formula & space group & case & functional & result \\
\hline
SnMgLi2Te4 & I-4, no. 82 & - & WC & elastic constant C33 35.08 GPa; elastic constant C44 12.70 GPa; ν (Hill average) 0.348; longitudinal wave speed cL in a polycrystal 2.961 km s⁻¹; transverse wave speed cT in a polycrystalline solid 1.429 km s⁻¹; θD from elastic constants 149.4 K \\
BiCa4S2Cl & I4/mmm, no. 139 & - & HSE06 & elastic constant C33 85.50 GPa; elastic constant C44 23.93 GPa; ν (Hill average) 0.227; longitudinal wave speed cL in a polycrystal 4.771 km s⁻¹; transverse wave speed cT in a polycrystalline solid 2.837 km s⁻¹; θD from elastic constants 312.9 K \\
ScNi2InN & P4/mmm & - & r2SCAN & elastic constant C33 354.0 GPa; elastic constant C44 36.46 GPa; ν (Hill average) 0.329; longitudinal wave speed cL in a polycrystal 5.568 km s⁻¹; transverse wave speed cT in a polycrystalline solid 2.812 km s⁻¹; θD from elastic constants 393.2 K \\
ordered TaPdAl0.5In0.5 & P-4m2, no. 115 & - & LDA & elastic constant C33 248.3 GPa; elastic constant C44 81.12 GPa; ν (Hill average) 0.319; longitudinal wave speed cL in a polycrystal 4.953 km s⁻¹; transverse wave speed cT in a polycrystalline solid 2.556 km s⁻¹; θD from elastic constants 323.8 K \\
Al5GaInSb7 & R3m, no. 160 & - & HSE06 & elastic constant C33 107.8 GPa; elastic constant C44 27.94 GPa; ν (Hill average) 0.255; Vickers hardness (empirical model) 4.766 GPa; longitudinal wave speed cL in a polycrystal 4.556 km s⁻¹; transverse wave speed cT in a polycrystalline solid 2.613 km s⁻¹ \\
RbPbBi & P63mc & - & LDA & elastic constant C33 31.96 GPa; elastic constant C44 15.71 GPa; ν (Hill average) 0.290; longitudinal wave speed cL in a polycrystal 2.389 km s⁻¹; transverse wave speed cT in a polycrystalline solid 1.298 km s⁻¹; θD from elastic constants 126.6 K \\
Pt4Ag3Sn & I4/mmm & - & PBEsol & elastic constant C33 225.2 GPa; elastic constant C44 75.50 GPa; ν (Hill average) 0.370; longitudinal wave speed cL in a polycrystal 4.063 km s⁻¹; transverse wave speed cT in a polycrystalline solid 1.847 km s⁻¹; θD from elastic constants 245.6 K \\
Al3Rh2Fe & P4/mmm, no. 123 & - & r2SCAN & elastic constant C33 374.2 GPa; elastic constant C44 132.6 GPa; ν (Hill average) 0.243; longitudinal wave speed cL in a polycrystal 7.134 km s⁻¹; transverse wave speed cT in a polycrystalline solid 4.158 km s⁻¹; θD from elastic constants 590.1 K \\
Ni3C & P6322 & - & PBEsol & elastic constant C33 326.5 GPa; elastic constant C44 106.7 GPa; ν (Hill average) 0.344; longitudinal wave speed cL in a polycrystal 6.542 km s⁻¹; transverse wave speed cT in a polycrystalline solid 3.193 km s⁻¹; θD from elastic constants 505.0 K \\
RuGe4 & P3121, no. 152 & - & PBEsol & elastic constant C33 209.5 GPa; elastic constant C44 57.57 GPa; ν (Hill average) 0.340; longitudinal wave speed cL in a polycrystal 4.688 km s⁻¹; transverse wave speed cT in a polycrystalline solid 2.309 km s⁻¹; θD from elastic constants 299.5 K \\
AlMo2Co3 & P4/mmm, no. 123 & - & PBEsol & elastic constant C33 379.7 GPa; elastic constant C44 178.0 GPa; ν (Hill average) 0.268; longitudinal wave speed cL in a polycrystal 6.935 km s⁻¹; transverse wave speed cT in a polycrystalline solid 3.902 km s⁻¹; θD from elastic constants 563.7 K \\
V6HfP4 & P-6m2, no. 187 & constrained to the HfCr6P4 lattice & r2SCAN & elastic constant C33 395.1 GPa; elastic constant C44 123.4 GPa; ν (Hill average) 0.347; longitudinal wave speed cL in a polycrystal 7.566 km s⁻¹; transverse wave speed cT in a polycrystalline solid 3.666 km s⁻¹; θD from elastic constants 531.7 K \\